First-principles data

BaZn2AlSi (Imm2) by r2SCAN => mean interband ε2 from 800 to 2500 nm 22
VGaAl (Cmmm) by r2SCAN => mean interband ε2 from 800 to 2500 nm 34